formula  space group  case  method  remark  result
GaPtZr  P6_3/mmc, #194  uniaxial [11-20] strain of +1.5%  PET-MAD-S 1.6 (machine-learned potential)  -  average volume per atom 17.2 A^3/atom
BeMg4S4Te  R3m  -  HSEsol  -  electron effective mass 0.26 mₑ
Nb2W2MoC5  P3m1  -  PBEsol+DMFT  -  maximum dynamically screened moment of a d shell in the paramagnetic state 0.096 μB; largest instantaneous d-shell magnetic moment 1.707 μB; effective mass enhancement 1.054
Al2PAs  C2/m, #12  -  PBEsol  -  bulk modulus B 72 GPa
HgTl2Cl2  I4/mmm  -  r²SCAN  -  unit-cell edge length a 5.235 angstrom; unit cell dimension c 13.24 angstrom; crystallographic density Dx 6.225 g/cc; mean nearest-neighbour distance 3.226 angstrom
AlGaB2N4  Pm, #6  -  PBEsol  -  formation energy -0.97 eV atom⁻¹
MnW2Co3Pt3Ni3  P-1  -  MACE-MPA-0 (machine-learned potential)  -  bulk modulus B 232 GPa
Ca2SrBa3F6  C2/m, #12  -  SG4  -  average volume per atom 26.4 A^3/atom
Rb2AsOF5  I4mm, #107  -0.5% equibiaxial strain in (110)  r²SCAN  without LO-TO splitting  highest phonon wavenumber at q = 0 (without LO–TO splitting) 875 cm⁻¹
Ta3NbSi2  Fmm2, #42  -  HSE06  -  formation energy -0.68 eV atom⁻¹
AgSrGe3  Fmm2, #42  -  optB88-vdW  -  DOS near EF (about ±0.4 eV) 0.332 states/eV per atom
NaNCO  R3m, #160  under an applied pressure of 7.5 GPa  HSE06@PBE  -  calculated lowest direct band-gap energy E_dir 6.361 eV
KTl3F4  Pm  -  mBJ  -  calculated energy band gap 3.83 eV
SnCa6O8  Fm-3m, #225  under an applied pressure of 3 GPa  r²SCAN  -  lowest optical phonon frequency at Γ (imaginary shown as negative) 135.1 cm⁻¹; average lattice thermal conductivity at room temperature 11.51 W/m-K; directionally averaged lattice thermal conductivity at room temperature without isotope scattering 11.71 W/m-K
AlBN2  P-4m2  -  PBEsol  -  lowest optical phonon frequency at Γ (imaginary shown as negative) 423.5 cm⁻¹; average lattice thermal conductivity at room temperature 114.7 W/m-K; in-plane (⊥ c) lattice thermal conductivity at room temperature 122.9 W/m-K; directionally averaged lattice thermal conductivity at room temperature without isotope scattering 117.5 W/m-K
Ni3PtGe2Si2  Amm2, #38  -  r²SCAN  -  unit-cell edge length a 3.346 angstrom; b 6.450 angstrom; unit cell dimension c 9.632 angstrom; crystallographic density Dx 9.148 g/cc; mean nearest-neighbour distance 2.386 angstrom
TaPt  Cmcm  -1.5% biaxial strain in the (010) plane  r²SCAN  -  longest center-to-vertex distance in the Ta coordination polyhedron 2.849 angstrom; (010) out-of-plane strain 1.351 %
CuHf  Pmma, #51  keeping the HfPd lattice  HSE06  -  DOS near EF (about ±0.2 eV) 0.924 states/eV per atom; mean magnitude of the group velocity on the Fermi surface 2.797 10⁵ m/s
NaKRbSb  F-43m, #216  -  HSE06  -  calculated lowest direct band-gap energy E_dir 1.269 eV; direction-averaged hole mass mh (harmonic mean) 0.348 mₑ
SnMnNa2Cl6  R3, #146  -  PBEsol+SOC  -  net spin moment 0.50 μ_B/atom
VWS2Te2  P3m1  on the lattice of NbWS2Te2  r2SCAN+rVV10  -  DOS near EF (about ±0.2 eV) 0.145 states/eV per atom; degree of spin polarisation around EF 64.74 %; largest atomic spin magnetic moment 1.088 μB
Pt4CrV  Pmmm, #47  uniaxial [010] strain of -1.5%  SevenNet-l3i5 (machine-learned potential)  -  lowest optical phonon frequency at Γ (imaginary shown as negative) 55.84 cm⁻¹
K2Ba2BiSb  P-4m2  -2.25% biaxial strain in the (100) plane  vdW-DF3-opt2  -  calculated energy band gap 0.83 eV
InYN2  I-42d, #122  -  PBEsol  without LO-TO splitting  highest phonon wavenumber at q = 0 (without LO–TO splitting) 561 cm⁻¹